[r2SCAN+rVV10] supported cluster of 4 rhenium atoms on bare β-Si3N4(0001), minimum-energy configuration found, non-reacted with the surface (remark: this method missed its lab check; the surface is metastable, as it has a lower form): binding energy per atom against isolated adatoms (positive if bound) = 0.58 eV, energy to detach one atom as an isolated adatom = -0.11 eV, energy per atom relative to the bulk metal = 1.62 eV, binding energy per atom against free atoms (positive if bound) = 6.34 eV